Calculated properties

scandium niobate (P2_1/c) by hybrid DFT (HSE06) => mean bond length at the Nb site for 6-fold coordination 1.981 angstrom
TaNb2N5 (Cmc21) by DFT (r2SCAN) => mean bond length at the Nb site for 6-fold coordination 2.091 angstrom